VNbCaO6 (P1)
functional: DFT (PBEsol)
remark: doubtful: it relaxed to a cell whose proportions differ from the given one's by over 8%
median energy of the optical transitions: 6.452 eV

C3Si (Pmma)
functional: DFT (PBEsol)
volume: 8.0 Å³ per atom

PdCu4Ag2In2 (C2/m)
functional: DFT-LDA
density of states within about 0.2 eV of the Fermi level: 0.336 states/eV per atom

U2O2Te (I4/mmm)
functional: PBEsol+U
largest spin moment on one atom: 2.718 μB

C4H10O (P1)
functional: rVV10
mean electron mass: 1.89 electron masses

WRu8 (I4/mmm)
functional: MACE-MPA-0 (machine-learned potential)
elastic constant C44: 236.2 GPa
Poisson's ratio (Hill average): 0.262
longitudinal speed of sound in a polycrystal: 6.715 km/s
transverse speed of sound in a polycrystal: 3.811 km/s
elastic Debye temperature: 520.0 K

NbKSe2 (P63/mmc)
functional: DFT-LDA
shear modulus (Hill average): 44.53 GPa
Young's modulus (Hill average): 110.2 GPa
elastic constant C11: 126.5 GPa
elastic constant C12: 43.49 GPa
elastic constant C13: 36.74 GPa

C6H2F4O2 (P21/c), at 0.5 GPa
functional: rVV10
volume: 10.1 Å³ per atom

Zn2Pd2Ba3 (Immm)
functional: PET-OMat-S (machine-learned potential)
lowest optical phonon at the zone centre (negative if imaginary): 42.70 cm⁻¹

Au2In2C3 (R3m)
functional: r2SCAN meta-GGA
density: 9.290 g/cm³
mean distance to the nearest neighbour: 2.111 Å
lattice constant a: 3.701 Å
lattice constant c: 29.82 Å
mean distance from the In site to its first shell of neighbours: 2.319 Å

ordered PbHgSe0.5Te1.5 (R-3m)
functional: DFT (PBEsol)
volume: 28.9 Å³ per atom

Cu11Ir (C2/m)
functional: r2SCAN+rVV10
volume: 11.6 Å³ per atom

Rb2SCl4 (I4/mmm)
functional: DFT (PBEsol)
energy of formation: -1.25 eV per atom

BaO (Pm-3m), on the lattice of SrO
functional: AK13
hole mass (harmonic mean over directions): 0.997 m_e

Ti3VTe6 (R-3)
functional: vdW-DF-cx
remark: doubtful: it includes the strain energy of another functional's geometry
energy of formation: -0.63 eV per atom

MnCo2B4 (Immm)
functional: DFT-LDA
density of states within about 0.2 eV of the Fermi level: 0.421 states/eV per atom
spin polarisation near the Fermi level: 38.24 %
largest spin moment on one atom: 1.305 μB
magnetocrystalline anisotropy (positive for an easy axis): 0.005 meV/atom
magnetocrystalline anisotropy per volume (positive for an easy axis): 0.100 MJ/m³
orbital moment of the most magnetic element: -0.020 μB